Calculated properties

Crystal  Space group  Theory  Heat of formation [eV/atom]
Ca2FeNbO6  R3  PBE+U  -2.85
Co₃Mo₃Nb  No. 187  PBEsol  -0.08
Fe₂Na₄O₅  No. 12  r2SCAN  -1.58
V₃Si₄O₁₀F₂  No. 12  r²SCAN+rVV10  -2.91
GaBiCs₂Br₆  No. 12  rev-vdW-DF2  -1.21
BiGeTaO₆  No. 149  r²SCAN+rVV10  -2.22
FeNiY₂O₆  No. 14  r²SCAN+U  -2.69
cesium hexafluoroantimonate  No. 148  PBE0  -2.69